We ran DFT (r2SCAN) on the Zr-Rh-Pd compound Zr6RhPd2 (space group I4/mcm) and found that its computed VBM–CBM gap is 0.0 eV. When Rb2Pt3Te4 (space group Fddd) is calculated with hybrid DFT (HSE06), the computed VBM–CBM gap is 1.5 eV. We ran hybrid DFT (HSE06) on BaHfSe2S (space group Pnma) and found that its computed VBM–CBM gap is 1.4 eV. When mercury nickel fluoride (HgNiF6) (space group R-3) is calculated with DFT (r2SCAN), the computed VBM–CBM gap is 2.0 eV.